DFT results

Ca₂CdSnS₄ (No. 123) by PET-OMAD-S (machine-learned potential) → elastic stiffness constant C44 20.63 GPa, Voigt-Reuss-Hill Poisson ratio ν_VRH 0.278, vL (polycrystal) 5.059 km s⁻¹, vt (polycrystal) 2.805 km s⁻¹, Debye characteristic temperature from elastic data 332.0 K